| formula | space group | case | method | remark | result |
|---|---|---|---|---|---|
| La,Sc-codoped polar orthorhombic (Pca2_1) ZrO2 with La on 3.12% and Sc on 3.12% of the cation sites and compensating vacancies on 1.56% of the O sites | - | stress-free, single Zr30LaScO63 special quasirandom structure, lowest-barrier path found without constraints for polarization reversal in 32 formula units | r2SCAN+rVV10 | not checked against measurements | barrier height for polarization switching 30.9 meV per formula unit |
| monoclinic HfO2 | - | sulfur–silicon complex (S_O–Si_Hf), charge +1, spin 1/2, on the O site with 4 Hf at a mean 2.20 Å, about C1 symmetry, nucleus: Hf with 6 O at 1.99 to 2.22 Å and 1 S at 2.57 Å, 2.57 Å from the atom with the most spin | PBEsol on HSE06 geometries | this charge is never the stable one | local spin population from Voronoi analysis 0.021 electrons |
| gaseous Zr(NH2) | - | name: amidozirconium | G0W0@ωB97X-D3(BJ)//ωB97X-D3(BJ) | not checked against measurements; a ground state's spin is unsure | BE of occupied level 7 (levels counted from the highest, degeneracies grouped) 26.0 eV; BE of occupied level 8 (levels counted from the highest, degeneracies grouped) 36.6 eV; BE of occupied level 9 (levels counted from the highest, degeneracies grouped) 37.6 eV |
| gaseous AsMe2(OtBu)⁺ | - | doublet, cation of: (tert-butoxy)dimethylarsine | ωB97X-D3(BJ) | - | Hirshfeld spin pop. per CH3 ligand (max) 0.12; sum of Hirshfeld atomic spin populations over the tert-butoxido ligand 0.20 |
| interstitial H near the SiO2/Si0.75Ge0.25(110) interface, with the Si0.75Ge0.25 strained to Si | - | site in a-SiO2 at 4.3 Å from interface no. 1, coordinated by 1 Si in the +1 state and by 1 Si in the -1 state | TASK | one site in one model; shallow levels aren't counted; its rebonding leaves an atom further out short of a bond | equilibrium charge state with E_F = E_VBM of Si0.75Ge0.25 1 e; stable charge state for the Fermi level at the Si0.75Ge0.25 conduction band minimum -1 e |
| monoclinic ZrO2 | P21/c | Cl on O's site next to Ta on Zr's site, charge 0, spin 1, on the O site with 3 Zr at a mean 2.09 Å, about C1 symmetry, nucleus: Zr with 7 O at 2.05 to 2.28 Å, 3.19 Å from the atom with the most spin | r2SCAN on HSE06 geometries | - | local spin population from Voronoi analysis 0.065 electrons |
| TiSi | Pnma | V_Si–P complex, P neighboring 2 Si and 7 Ti, vacancy creation included, reference states: P2(g) for added P, elemental silicon for removed Si | RPBE on rescaled r2SCAN geometries | not checked against measurements | E_sol (no ZPE) -1.03 eV; dissolution energy with r2SCAN zero-point correction -0.99 eV |
| wurtzite GaN | P6_3mc | sulfur–vacancy complex (S_N–v_N), global-minimum configuration found for each charge state | HSE06 hybrid DFT | the pair may not be bound; not checked against measurements | formation enthalpy change ΔH_f of the defect (q = +2, E_F = E_VBM) at -1.5% hydrostatic volumetric strain 230 meV; formation enthalpy change ΔH_f of the defect (q = +2, E_F = E_VBM) at +1.5% hydrostatic volumetric strain -236 meV; strain-induced shift in formation energy under -2% in-plane biaxial strain on (001), q = +2, E_F = E_VBM 503 meV; strain-induced shift in formation energy under +2% in-plane biaxial strain on (001), q = +2, E_F = E_VBM -293 meV; ΔE_form (-1% strain, uniaxial stress ∥ [100], q = +2, E_F at VBM, most stable orientation) 142 meV; ΔE_form (+1% strain, uniaxial stress ∥ [100], q = +2, E_F at VBM, most stable orientation) -46 meV |
| intermediate 1 for Si-N cleavage of Si(NH2)3-NH2 (Si3N4 cluster model) by HF in aqueous solution | - | 1 further explicit water, etchant at 1 mol/L, associative path; at this point: adduct | ωB97M-V/SMD//B3LYP-D4 | - | WBI of the Si–N bond to the leaving group 0.70; partial charge on the central Si from IAO population analysis 1.77 e; charge of the departing N atom in the intrinsic atomic orbital basis -1.01 e; WBI of the newly formed Si–F bond 0.48 |
| O vacancy in the near-interface region of La-doped HfO2/SiO2 on Si(001) | - | 4.8 Å into the amorphous HfO2 from interface 2, the first interface of SiO2 with HfO2, total charge 0, reaction: the O vacancy + H2 → 2 H on its cations | RPBE | one path at one site in one model; not checked against measurements | ΔE_TS vs. neutral site + H2(g) 0.69 eV; final-state energy on the reaction path, measured from the unreacted neutral site and isolated H2 -1.45 eV |
| amorphous In-Ga-Zn-O (In:Ga:Zn = 10:1:1) | - | O atom (bonded to 3 In and 1 Zn at 2.02 to 2.25 Å), melt-quench model no. 5, without defects | LAK on r2SCAN geometries | such values missed their lab check; a learned potential made the glass; the sign means little, as η is near 1 | ¹⁷O quadrupole coupling constant (C_Q) 1.93 MHz |
| O-atom transfer CuI(g) + N2O(g) → CuOI(g) + N2(g) | - | - | ωB97X-D3(BJ) | - | ΔS_r(T = 298 K, P = 1 bar) 14.8 J/(mol K); zero-point energy correction to the reaction enthalpy -10.0 kJ mol⁻¹ |